Simulation summary

formula, symmetry, method, mean hole mass by G0W0 [mₑ]
Li₂MgZrO₄, "I-4m2, #119", "G₀W₀@r2SCAN, with spin-orbit coupling where it matters, averaged at 300 K, over all directions", 1.51